First-principles data

formula  symmetry  method  result
KInO  C2/m  r2SCAN+rVV10  electron density-of-states effective mass 0.73 m0; effective density of states at the conduction band edge at 300 K 1.6e+19 cm^-3; energy offset of the second conduction band from the first 1.72 eV; hole mass 0.84 m0; density-of-states mass m_d* for holes 1.8 m0; valence band effective density of states N_v at 300 K 6.1e+19 cm^-3
Ba4InTe5  #79  r2SCAN+rVV10  electron density-of-states effective mass 3.7 m0; effective density of states at the conduction band edge at 300 K 1.8e+20 cm^-3; spacing of the two lowest conduction bands in the spin channel of the CBM 1.17 eV; hole mass 2.8 m0; density-of-states mass m_d* for holes 3.8 m0; valence band effective density of states N_v at 300 K 1.9e+20 cm^-3
RaAl2S4  #66  r2SCAN+rVV10  electron density-of-states effective mass 0.88 m0; effective density of states at the conduction band edge at 300 K 2.1e+19 cm^-3; energy offset of the second conduction band from the first 0.09 eV; hole mass 2.0 m0; density-of-states mass m_d* for holes 3.0 m0; valence band effective density of states N_v at 300 K 1.3e+20 cm^-3
GeAsTe3  #162  r2SCAN+rVV10  electron density-of-states effective mass 0.14 m0; effective density of states at the conduction band edge at 300 K 1.3e+18 cm^-3; energy offset of the second conduction band from the first 0.74 eV; hole mass 0.46 m0; density-of-states mass m_d* for holes 2.3 m0; valence band effective density of states N_v at 300 K 8.8e+19 cm^-3
ThTeO5  #15  r2SCAN  electron density-of-states effective mass 0.52 m0; effective density of states at the conduction band edge at 300 K 9.5e+18 cm^-3; energy offset of the second conduction band from the first 1.58 eV; hole mass 2.8 m0; density-of-states mass m_d* for holes 2.9 m0; valence band effective density of states N_v at 300 K 1.2e+20 cm^-3
C13H7F6N5  C2/c  r2SCAN+rVV10  electron density-of-states effective mass 4.1 m0; effective density of states at the conduction band edge at 300 K 2.1e+20 cm^-3; energy offset of the second conduction band from the first 0.00 eV; hole mass 15 m0; density-of-states mass m_d* for holes 11 m0; valence band effective density of states N_v at 300 K 9.3e+20 cm^-3
Mg2InSbN4  Pmn21  r2SCAN  electron density-of-states effective mass 0.17 m0; effective density of states at the conduction band edge at 300 K 1.8e+18 cm^-3; energy offset of the second conduction band from the first 2.15 eV; hole mass 1.5 m0; density-of-states mass m_d* for holes 2.1 m0; valence band effective density of states N_v at 300 K 7.7e+19 cm^-3
C5H5NIBr  #2  r2SCAN+rVV10  electron density-of-states effective mass 4.1 m0; effective density of states at the conduction band edge at 300 K 2e+20 cm^-3; energy offset of the second conduction band from the first 0.10 eV; hole mass 8.6 m0; density-of-states mass m_d* for holes 11 m0; valence band effective density of states N_v at 300 K 9.7e+20 cm^-3
Ca5Ti2N6  #15  r2SCAN  electron density-of-states effective mass 0.91 m0; effective density of states at the conduction band edge at 300 K 2.2e+19 cm^-3; energy offset of the second conduction band from the first 0.06 eV; hole mass 3.3 m0; density-of-states mass m_d* for holes 6.1 m0; valence band effective density of states N_v at 300 K 3.8e+20 cm^-3
MgSe2O7  P-1  r2SCAN  electron density-of-states effective mass 0.70 m0; effective density of states at the conduction band edge at 300 K 1.5e+19 cm^-3; energy offset of the second conduction band from the first 0.79 eV; hole mass 11 m0; density-of-states mass m_d* for holes 8.9 m0; valence band effective density of states N_v at 300 K 6.7e+20 cm^-3
Sr2CaSnSe4  #10  r2SCAN+rVV10  electron density-of-states effective mass 0.72 m0; effective density of states at the conduction band edge at 300 K 1.5e+19 cm^-3; energy offset of the second conduction band from the first 0.00 eV; hole mass 0.76 m0; density-of-states mass m_d* for holes 0.80 m0; valence band effective density of states N_v at 300 K 1.8e+19 cm^-3
K3Pu(PO4)2  P21/m  r2SCAN  electron density-of-states effective mass 13 m0; effective density of states at the conduction band edge at 300 K 1.2e+21 cm^-3; spacing of the two lowest conduction bands in the spin channel of the CBM 0.00 eV; opposite-spin CB edge relative to the overall CB minimum 1.60 eV; density-of-states mass m_d* for holes 20 m0; valence band effective density of states N_v at 300 K 2.2e+21 cm^-3
C8H18BBr2NO2  #2  r2SCAN+rVV10  electron density-of-states effective mass 12 m0; effective density of states at the conduction band edge at 300 K 9.9e+20 cm^-3; energy offset of the second conduction band from the first 0.02 eV; hole mass 44 m0; density-of-states mass m_d* for holes 15 m0; valence band effective density of states N_v at 300 K 1.4e+21 cm^-3
GdWO4Cl  C2/m  r2SCAN  electron density-of-states effective mass 1.5 m0; effective density of states at the conduction band edge at 300 K 4.8e+19 cm^-3; spacing of the two lowest conduction bands in the spin channel of the CBM 0.16 eV; hole mass 1.8 m0; density-of-states mass m_d* for holes 9.9 m0; valence band effective density of states N_v at 300 K 7.8e+20 cm^-3
LaCuHf2N4  #63  r2SCAN  electron density-of-states effective mass 2.0 m0; effective density of states at the conduction band edge at 300 K 6.9e+19 cm^-3; energy offset of the second conduction band from the first 0.00 eV; hole mass 0.81 m0; density-of-states mass m_d* for holes 0.99 m0; valence band effective density of states N_v at 300 K 2.5e+19 cm^-3
BaPrCuTe3  #63  r2SCAN+rVV10  electron density-of-states effective mass 0.58 m0; effective density of states at the conduction band edge at 300 K 1.1e+19 cm^-3; energy offset of the second conduction band from the first 0.35 eV; hole mass 0.55 m0; density-of-states mass m_d* for holes 0.69 m0; valence band effective density of states N_v at 300 K 1.4e+19 cm^-3
Rb2KAgO  #123  r2SCAN+rVV10  electron density-of-states effective mass 0.63 m0; effective density of states at the conduction band edge at 300 K 1.3e+19 cm^-3; energy offset of the second conduction band from the first 1.88 eV; hole mass 1.6 m0; density-of-states mass m_d* for holes 5.7 m0; valence band effective density of states N_v at 300 K 3.4e+20 cm^-3
defect chalcopyrite CoGa2S4  -  r2SCAN  electron density-of-states effective mass 3.8 m0; effective density of states at the conduction band edge at 300 K 1.9e+20 cm^-3; spacing of the two lowest conduction bands in the spin channel of the CBM 0.05 eV; hole mass 3.4 m0; density-of-states mass m_d* for holes 6.3 m0; valence band effective density of states N_v at 300 K 4e+20 cm^-3
LiTlCdSe3  #8  r2SCAN+rVV10  electron density-of-states effective mass 0.14 m0; effective density of states at the conduction band edge at 300 K 1.4e+18 cm^-3; energy offset of the second conduction band from the first 2.73 eV; hole mass 0.88 m0; density-of-states mass m_d* for holes 1.6 m0; valence band effective density of states N_v at 300 K 5e+19 cm^-3
C17H17BrO5  #4  r2SCAN+rVV10  electron density-of-states effective mass 4.4 m0; effective density of states at the conduction band edge at 300 K 2.3e+20 cm^-3; energy offset of the second conduction band from the first 0.00 eV; hole mass 34 m0; density-of-states mass m_d* for holes 18 m0; valence band effective density of states N_v at 300 K 1.9e+21 cm^-3
BaCaSn2O6  Pmc21  r2SCAN  electron density-of-states effective mass 0.37 m0; effective density of states at the conduction band edge at 300 K 5.6e+18 cm^-3; energy offset of the second conduction band from the first 2.72 eV; hole mass 2.7 m0; density-of-states mass m_d* for holes 4.7 m0; valence band effective density of states N_v at 300 K 2.6e+20 cm^-3
Li2AgVSe4  #82  r2SCAN  electron density-of-states effective mass 1.1 m0; effective density of states at the conduction band edge at 300 K 2.8e+19 cm^-3; energy offset of the second conduction band from the first 0.32 eV; hole mass 1.6 m0; density-of-states mass m_d* for holes 3.1 m0; valence band effective density of states N_v at 300 K 1.4e+20 cm^-3
C18H17FO4  #2  r2SCAN+rVV10  electron density-of-states effective mass 11 m0; effective density of states at the conduction band edge at 300 K 9.2e+20 cm^-3; energy offset of the second conduction band from the first 0.10 eV; hole mass 4.5 m0; density-of-states mass m_d* for holes 5.0 m0; valence band effective density of states N_v at 300 K 2.8e+20 cm^-3
BaRh2Si9  #15  r2SCAN  electron density-of-states effective mass 1.2 m0; effective density of states at the conduction band edge at 300 K 3.4e+19 cm^-3; energy offset of the second conduction band from the first 0.67 eV; hole mass 0.39 m0; density-of-states mass m_d* for holes 0.89 m0; valence band effective density of states N_v at 300 K 2.1e+19 cm^-3
(NO2)BF4  #14  r2SCAN+rVV10  electron density-of-states effective mass 25 m0; effective density of states at the conduction band edge at 300 K 3.2e+21 cm^-3; energy offset of the second conduction band from the first 0.00 eV; hole mass 44 m0; density-of-states mass m_d* for holes 29 m0; valence band effective density of states N_v at 300 K 3.9e+21 cm^-3
Li2HgInF8  I-4m2  r2SCAN  electron density-of-states effective mass 19 m0; effective density of states at the conduction band edge at 300 K 2e+21 cm^-3; spacing of the two lowest conduction bands in the spin channel of the CBM 4.08 eV; hole mass 4.1 m0; density-of-states mass m_d* for holes 9.0 m0; valence band effective density of states N_v at 300 K 6.8e+20 cm^-3
Rb2AgBrF3  Amm2  r2SCAN  electron density-of-states effective mass 14 m0; effective density of states at the conduction band edge at 300 K 1.3e+21 cm^-3; spacing of the two lowest conduction bands in the spin channel of the CBM 2.89 eV; hole mass 1.6 m0; density-of-states mass m_d* for holes 7.4 m0; valence band effective density of states N_v at 300 K 5.1e+20 cm^-3
C11H13BrO2Se  #9  r2SCAN+rVV10  electron density-of-states effective mass 5.6 m0; effective density of states at the conduction band edge at 300 K 3.3e+20 cm^-3; energy offset of the second conduction band from the first 0.00 eV; hole mass 6.4 m0; density-of-states mass m_d* for holes 5.4 m0; valence band effective density of states N_v at 300 K 3.2e+20 cm^-3
KPdH2Cl8  #2  r2SCAN+rVV10  electron density-of-states effective mass 7.8 m0; effective density of states at the conduction band edge at 300 K 5.4e+20 cm^-3; spacing of the two lowest conduction bands in the spin channel of the CBM 0.84 eV; opposite-spin CB edge relative to the overall CB minimum 0.69 eV; hole mass 4.4 m0; density-of-states mass m_d* for holes 3.9 m0
Li2AmF6  #162  r2SCAN  electron density-of-states effective mass 28 m0; effective density of states at the conduction band edge at 300 K 3.7e+21 cm^-3; spacing of the two lowest conduction bands in the spin channel of the CBM 0.00 eV; opposite-spin CB edge relative to the overall CB minimum 1.83 eV; hole mass 9.3 m0; density-of-states mass m_d* for holes 7.3 m0
SrLaO2(O2)  Cm  r2SCAN  electron density-of-states effective mass 3.6 m0; effective density of states at the conduction band edge at 300 K 1.7e+20 cm^-3; spacing of the two lowest conduction bands in the spin channel of the CBM 4.18 eV; opposite-spin CB edge relative to the overall CB minimum 4.08 eV; hole mass 3.4 m0; density-of-states mass m_d* for holes 2.3 m0
Ba3Sr5MnTi7O24  #8  r2SCAN+U  electron density-of-states effective mass 4.7 m0; effective density of states at the conduction band edge at 300 K 2.5e+20 cm^-3; spacing of the two lowest conduction bands in the spin channel of the CBM 0.01 eV; hole mass 2.0 m0; density-of-states mass m_d* for holes 4.1 m0; valence band effective density of states N_v at 300 K 2.1e+20 cm^-3